According to G0W0 with spin-orbit coupling, triclinic potassium plumbite [P-1] has a calculated band gap of 3.51 eV.
According to HSE06, monoclinic MnGeI4 [C2/m] has a calculated band gap of 2.92 eV.
According to G0W0 with spin-orbit coupling, cubic ZrHf15O32 [Im-3m] has a calculated band gap of 5.68 eV.
At the G0W0 with spin-orbit coupling level, monoclinic Sn2Li2S3 [C2/m] shows a calculated band gap of 0.97 eV.
According to r²SCAN, triclinic MnAu3I6O18 [P-1] has a calculated band gap of 0.55 eV.
At the r²SCANh level, monoclinic Mn5O8 [C2/m] shows a calculated band gap of 2.02 eV.
At the r²SCAN level, orthorhombic AuAgBa4O6 [Cmcm] shows a calculated band gap of 2.18 eV.
At the r²SCAN level, monoclinic Nd4N2S3 [C2/m] (remark: 4f levels left out) shows a calculated band gap of 1.53 eV.